DFT results

- AlN, Zr–H defect pair (Zr_Al–H_i), charge -1, spin 1/2, about Cs symmetry, nucleus: N with 3 Al at 1.81 to 1.90 Å and 1 Zr at 2.09 Å, 2.09 Å from the atom with the most spin, mean of 2 alike: r2SCAN on HSE06 geometries ¹⁴N NQCC -0.82 MHz, site spin magnetisation (Voronoi-cell integration) 0.046 electrons